Simulation summary

Q: What does r2SCAN+rVV10 give for one Sr atom on free-standing monolayer 1T-HfSe2 with two Se vacancies, one in each face and as close as they can be (where it lands)?
A: The atoms-in-molecules (AIM) charge on Sr is 1.43 e, the μ_Sr (Hirshfeld) is 0.01 μB, the N↑ − N↓ is 2 μB, the r_min(Sr–Se) is 2.98 Å and the r_min(Sr–Hf) is 3.54 Å.